{"formula": "Ca5AuZn4", "sg": "P4/mmm", "case": "Au-197 Moessbauer spectrometry", "xc": "r2SCAN", "quadrupolar splitting for Au [mm/s]": -0.54, "principal EFG component Vzz at the Au site [×10²¹ V/m²]": -5.13, "asymmetry parameter of the electric field gradient at Au": 0.00}
{"formula": "HfTaIr", "sg": "Pmmn", "case": "193Ir Mössbauer spectrum", "xc": "r2SCAN", "quadrupolar splitting for Ir [mm/s]": 4.52, "principal EFG component Vzz at the Ir site [×10²¹ V/m²]": 28.7, "asymmetry parameter of the electric field gradient at Ir": 0.35}
{"formula": "Ta4Nb5Au", "sg": "P4/mmm", "case": "Au-197 Moessbauer spectrometry", "xc": "r2SCAN", "quadrupolar splitting for Au [mm/s]": -1.58, "principal EFG component Vzz at the Au site [×10²¹ V/m²]": -14.9, "asymmetry parameter of the electric field gradient at Au": 0.00}
{"formula": "Rh2IrCu", "sg": "P4/mmm", "case": "Ir-193 Moessbauer spectrometry", "xc": "r2SCAN", "quadrupolar splitting for Ir [mm/s]": -0.88, "principal EFG component Vzz at the Ir site [×10²¹ V/m²]": -5.70, "asymmetry parameter of the electric field gradient at Ir": 0.00}
{"formula": "Y3Ir2", "sg": "R-3c", "case": "Ir-193 Moessbauer spectrometry", "xc": "r2SCAN", "quadrupolar splitting for Ir [mm/s]": -2.89, "principal EFG component Vzz at the Ir site [×10²¹ V/m²]": -18.7, "asymmetry parameter of the electric field gradient at Ir": 0.00}
{"formula": "CoRh2IrO8", "sg": "P2/m", "case": "Ir-193 Moessbauer spectrometry", "xc": "r2SCAN", "quadrupolar splitting for Ir [mm/s]": -3.66, "principal EFG component Vzz at the Ir site [×10²¹ V/m²]": -23.6, "asymmetry parameter of the electric field gradient at Ir": 0.12}
{"formula": "SrLaAuTe2S", "sg": "Cmcm", "case": "Au-197 Moessbauer spectrometry", "xc": "r2SCAN+rVV10", "quadrupolar splitting for Au [mm/s]": -0.84, "principal EFG component Vzz at the Au site [×10²¹ V/m²]": -7.80, "asymmetry parameter of the electric field gradient at Au": 0.34}
{"formula": "NdAuSb2", "sg": "P4/nmm", "case": "Au-197 Moessbauer spectrometry", "xc": "r2SCAN+rVV10", "quadrupolar splitting for Au [mm/s]": -0.21, "principal EFG component Vzz at the Au site [×10²¹ V/m²]": -2.02, "asymmetry parameter of the electric field gradient at Au": 0.00}
{"formula": "V6CoIr", "sg": "Pm-3", "case": "Ir-193 Moessbauer spectrometry", "xc": "r2SCAN", "quadrupolar splitting for Ir [mm/s]": 0.05, "principal EFG component Vzz at the Ir site [×10²¹ V/m²]": 0.32, "asymmetry parameter of the electric field gradient at Ir": 0.82}
{"formula": "Mo2RhIr", "sg": "Pmm2", "case": "Ir-193 Moessbauer spectrometry", "xc": "r2SCAN", "quadrupolar splitting for Ir [mm/s]": -0.59, "principal EFG component Vzz at the Ir site [×10²¹ V/m²]": -3.56, "asymmetry parameter of the electric field gradient at Ir": 0.66}
{"formula": "Mg2Ni2AuZn5", "sg": "P4/mbm", "case": "Au-197 Moessbauer spectrometry", "xc": "r2SCAN", "quadrupolar splitting for Au [mm/s]": -0.36, "principal EFG component Vzz at the Au site [×10²¹ V/m²]": -3.40, "asymmetry parameter of the electric field gradient at Au": 0.00}
{"formula": "La2Pd2Au", "sg": "P4/mbm", "case": "197Au Mössbauer spectrum", "xc": "r2SCAN", "quadrupolar splitting for Au [mm/s]": 2.10, "principal EFG component Vzz at the Au site [×10²¹ V/m²]": 19.8, "asymmetry parameter of the electric field gradient at Au": 0.00}
{"formula": "YSc2Ir", "sg": "Pnma", "case": "193Ir Mössbauer spectrum", "xc": "r2SCAN", "quadrupolar splitting for Ir [mm/s]": 4.60, "principal EFG component Vzz at the Ir site [×10²¹ V/m²]": 29.8, "asymmetry parameter of the electric field gradient at Ir": 0.00}
{"formula": "MgAu4Al3", "sg": "I4/mmm", "case": "Au-197 Moessbauer spectrometry", "xc": "r2SCAN", "quadrupolar splitting for Au [mm/s]": -0.27, "principal EFG component Vzz at the Au site [×10²¹ V/m²]": -2.24, "asymmetry parameter of the electric field gradient at Au": 0.91}
{"formula": "Sc2RuIrGa4", "sg": "Amm2", "case": "193Ir Mössbauer spectrum", "xc": "r2SCAN", "quadrupolar splitting for Ir [mm/s]": 2.91, "principal EFG component Vzz at the Ir site [×10²¹ V/m²]": 18.5, "asymmetry parameter of the electric field gradient at Ir": 0.33}
{"formula": "Rb4Au2BiP", "sg": "Amm2", "case": "Au-197 Moessbauer spectrometry", "xc": "r2SCAN+rVV10", "quadrupolar splitting for Au [mm/s]": -5.42, "principal EFG component Vzz at the Au site [×10²¹ V/m²]": -51.1, "asymmetry parameter of the electric field gradient at Au": 0.05}
{"formula": "RhAuGe2", "sg": "R-3m", "case": "Au-197 Moessbauer spectrometry", "xc": "r2SCAN", "quadrupolar splitting for Au [mm/s]": -3.21, "principal EFG component Vzz at the Au site [×10²¹ V/m²]": -30.3, "asymmetry parameter of the electric field gradient at Au": 0.00}
{"formula": "Li2IrO4", "sg": "C2/m", "case": "Ir-193 Moessbauer spectrometry", "xc": "r2SCAN", "quadrupolar splitting for Ir [mm/s]": -1.58, "principal EFG component Vzz at the Ir site [×10²¹ V/m²]": -9.54, "asymmetry parameter of the electric field gradient at Ir": 0.68}
{"formula": "Fe2Pd2Au", "sg": "C2/m", "case": "Au-197 Moessbauer spectrometry", "xc": "r2SCAN", "quadrupolar splitting for Au [mm/s]": 1.27, "principal EFG component Vzz at the Au site [×10²¹ V/m²]": 11.9, "asymmetry parameter of the electric field gradient at Au": 0.25}
{"formula": "RbAu2Tl2", "sg": "C2/m", "case": "Au-197 Moessbauer spectrometry", "xc": "r2SCAN", "quadrupolar splitting for Au [mm/s]": 2.25, "principal EFG component Vzz at the Au site [×10²¹ V/m²]": 21.1, "asymmetry parameter of the electric field gradient at Au": 0.19}
{"formula": "Cu2AuIn", "sg": "Pmmn", "case": "Au-197 Moessbauer spectrometry", "xc": "r2SCAN", "quadrupolar splitting for Au [mm/s]": 0.21, "principal EFG component Vzz at the Au site [×10²¹ V/m²]": 1.88, "asymmetry parameter of the electric field gradient at Au": 0.54}
{"formula": "Ag2AuGa", "sg": "P4/mmm", "case": "Au-197 Moessbauer spectrometry", "xc": "r2SCAN", "quadrupolar splitting for Au [mm/s]": -1.13, "principal EFG component Vzz at the Au site [×10²¹ V/m²]": -10.6, "asymmetry parameter of the electric field gradient at Au": 0.00}
{"formula": "Pd4Au", "sg": "Immm", "case": "Au-197 Moessbauer spectrometry", "xc": "r2SCAN", "quadrupolar splitting for Au [mm/s]": -0.13, "principal EFG component Vzz at the Au site [×10²¹ V/m²]": -1.16, "asymmetry parameter of the electric field gradient at Au": 0.66}
{"formula": "Sc2IrPtGa4", "sg": "Amm2", "case": "Ir-193 Moessbauer spectrometry", "xc": "r2SCAN", "quadrupolar splitting for Ir [mm/s]": 1.79, "principal EFG component Vzz at the Ir site [×10²¹ V/m²]": 11.6, "asymmetry parameter of the electric field gradient at Ir": 0.05}
{"formula": "CsNa4Au3F12", "sg": "Im-3", "case": "Au-197 Moessbauer spectrometry", "xc": "r2SCAN", "quadrupolar splitting for Au [mm/s]": -0.51, "principal EFG component Vzz at the Au site [×10²¹ V/m²]": -4.53, "asymmetry parameter of the electric field gradient at Au": 0.61}
{"formula": "LiSrAuS2", "sg": "P2/c", "case": "197Au Mössbauer spectrum", "xc": "r2SCAN", "quadrupolar splitting for Au [mm/s]": -6.05, "principal EFG component Vzz at the Au site [×10²¹ V/m²]": -57.0, "asymmetry parameter of the electric field gradient at Au": 0.04}
{"formula": "Ni3RhIr", "sg": "P-1", "case": "Ir-193 Moessbauer spectrometry", "xc": "r2SCAN", "quadrupolar splitting for Ir [mm/s]": 0.43, "principal EFG component Vzz at the Ir site [×10²¹ V/m²]": 2.76, "asymmetry parameter of the electric field gradient at Ir": 0.33}
{"formula": "VMoRhIr", "sg": "Pmmm", "case": "Ir-193 Moessbauer spectrometry", "xc": "r2SCAN", "quadrupolar splitting for Ir [mm/s]": 0.62, "principal EFG component Vzz at the Ir site [×10²¹ V/m²]": 3.84, "asymmetry parameter of the electric field gradient at Ir": 0.49}
{"formula": "La6PdAu2N", "sg": "P21/c", "case": "Au-197 Moessbauer spectrometry", "xc": "r2SCAN", "quadrupolar splitting for Au [mm/s]": 1.93, "principal EFG component Vzz at the Au site [×10²¹ V/m²]": 16.4, "asymmetry parameter of the electric field gradient at Au": 0.84}
{"formula": "AgAu2In2", "sg": "P4/mbm", "case": "Au-197 Moessbauer spectrometry", "xc": "r2SCAN", "quadrupolar splitting for Au [mm/s]": 0.91, "principal EFG component Vzz at the Au site [×10²¹ V/m²]": 8.18, "asymmetry parameter of the electric field gradient at Au": 0.57}
{"formula": "CsIrWO6", "sg": "Imma", "case": "Ir-193 Moessbauer spectrometry", "xc": "r2SCAN", "quadrupolar splitting for Ir [mm/s]": -5.11, "principal EFG component Vzz at the Ir site [×10²¹ V/m²]": -32.0, "asymmetry parameter of the electric field gradient at Ir": 0.47}
{"formula": "Y2TiIr3", "sg": "P63/mmc", "case": "Ir-193 Moessbauer spectrometry", "xc": "r2SCAN", "quadrupolar splitting for Ir [mm/s]": 4.91, "principal EFG component Vzz at the Ir site [×10²¹ V/m²]": 31.3, "asymmetry parameter of the electric field gradient at Ir": 0.31}